Computed values

crystal & space group & case & functional & result & measured \\
\hline
PbAs₂O₆ & #162 & - & HSE06 & computed smallest valence-to-conduction band separation at the same k-point 4.24 eV & - \\
NaCaWReO₈ & #82 & - & r2SCAN & ρ_calc 5.88 g cm⁻³; decomposition energy (negative if stable) 27 meV/atom; atomization energy per atom 5.85 eV/atom & - \\
AgCd₂GaTe₄ & #121 & temperature: 300, bands: hse06, carriers: electrons, doping: 19 & r²SCAN's bands fitted to HSE06's (with spin-orbit coupling) & Eg of the adopted band structure in HSE06 with spin-orbit interaction 1.18 eV & - \\
CdSe₂O₅ & #15 & - & r²SCAN+D4 & magnetization M 0.00 μ_B/atom & - \\
Rb₃Hf₃Ge₃TaO₁₆ & #160 & - & r²SCANh & volume per atom 20.8 Å3/atom & - \\
Be2GaF7 & R-3 & - & r2SCAN & bulk modulus 30 GPa & - \\
BiCdO₃ & #146 & - & r2SCAN & computed band gap 1.16 eV & - \\
Nb3W & Cmme & - & r2SCAN & bulk modulus 200 GPa & - \\
SrZn₂P₂ & #164 & temperature: 300 & Boltzmann equation in PET-MAD, on a structure that the potential relaxed and DFT didn't & average κL at 300 K (MLIP, BTE) 9.31 W/m-K; lattice contribution to the thermal conductivity at 300 K, maximum over all directions (Boltzmann transport, machine-learnt potential) 10.09 W/m-K; lattice contribution to the thermal conductivity at 300 K, minimized over direction (Boltzmann equation, ML interatomic potential) 7.75 W/m-K; max/min LTC anisotropy at 300 K (MLIP-BTE) 1.30; isotopically pure mean κL at 300 K (MLIP, BTE) 9.90 W/m-K; average phonon linewidth as a percentage of frequency at 300 K from a BTE calculation with a machine learning potential (MLP) 1.89 % & - \\
LaCuZnAs2 & P3m1 & - & HSE06 & computed band gap 0.46 eV & - \\
CaPtHf₂O₆ & #65 & - & r²SCAN+rVV10 & volume per atom 12.8 Å3/atom & - \\
CoBe₄ & #87 & spin-orbit: if heavy & phonons alone in r²SCAN, at 300 K & electron-phonon resistivity ρe-ph at T = 300 K 24.40 μΩ cm; electronic mean free path ℓ at T = 300 K from r²SCAN, with any spin–orbit coupling correction included 6.1 nm & - \\
AgCd2InS4 & Cm & - & r²SCAN+rVV10 & volume per atom 24.6 Å3/atom & - \\
Rb₄Au₃Cl & #229 & carriers: holes & a model fitted to full electron-phonon transport (PBEsol, on bands fitted to HSE06's) & p-type PF_max (averaged over directions, model fitted to full electron-phonon matrix elements) 2.8 μW/(cm K²) & - \\
Li₂PtSb & #216 & - & r2SCAN & volume per atom 15.7 Å3/atom & - \\
ordered BeGe₀.₅Si₀.₅As₂ & #82 & - & HSE06 & volume per atom 19.3 Å3/atom & - \\
Sr₄Ca₂V₅MoO₁₈ & #123 & - & r2SCAN & ΔEf -2.96 eV/atom & - \\
CsTaO3 & C2/m & - & HSE06 & volume per atom 17.9 Å3/atom & - \\
Hf₄Ti₂RhIr₅Bi₂Sb₄ & #115 & - & r2SCAN & volume per atom 20.7 Å3/atom & - \\
BONH₂ & #11 & - & HSE06+D3 & volume per atom 8.8 Å3/atom & - \\
Al3SiP2ON7 & Pm & (10-1) surface & r2SCAN & surface energy σ 1.90 J/m² & - \\
LiI & Fm-3m & - & G0W0 with spin-orbit coupling & computed band gap 6.16 eV & band gap = 6.1 eV (rock salt, mostly low-temperature values) \\
NbP2 & Cmc21 & - & r2SCAN & modulus of rigidity 84 GPa; elastic modulus (E) 212 GPa & - \\
Ta2GeSi3 & P4mm & spin-orbit: if heavy & the Boltzmann equation for a metal (on r²SCAN's electron-phonon coupling, with PBEsol's spin-orbit correction) & r2SCAN electron-phonon resistivity at 300 K, SOC-corrected where applicable 10.92 μΩ cm; minimum over directions of the phonon-limited resistivity ρ at 300 K (r2SCAN, with SOC correction if any) 9.72 μΩ cm; r2SCAN electrical resistivity anisotropy ratio (max/min, including any SOC correction) 1.49; electronic mean free path ℓ at T = 300 K from r²SCAN, with any spin–orbit coupling correction included 13.1 nm; Drude relaxation time at 300 K (r2SCAN, with any spin-orbit correction) 14.3 fs; ρ(300 K) for 8 nm × 8 nm wire (r2SCAN, SOC-corrected where applicable) 26.2 μΩ cm & - \\
K₂NaAsSeS₃ & #8 & - & r2SCAN & bulk modulus 19 GPa & - \\
HgNiMn₂O₆ & #63 & - & r²SCAN+DMFT at 600 K with no U on the anions, paramagnetic, at long wavelengths & static electronic refractive index (DFT+DMFT) 2.45 & - \\
Ta₃W & #223 & - & r2SCAN & ΔEf 0.02 eV/atom & - \\
RaLa₂ZnTe₅ & #140 & - & r2SCAN & ΔEf -1.60 eV/atom & - \\
KGa2(N3)N2 & Cmc21 & - & HSE06, on the structure from r²SCAN, of the electrons alone, at long wavelengths & HSE06 birefringence 0.065; HSE06 refractive index 1.908 & - \\
Lu₃ZrN₄ & #12 & - & r2SCAN & bulk modulus 208 GPa & - \\
Ba4PbBi2SnO12 & R-3 & - & r2SCAN & magnetization M 0.00 μ_B/atom & - \\
(NO)F·3HF & #9 & (010) surface & r²SCAN+rVV10 & surface energy σ 0.24 J/m² & - \\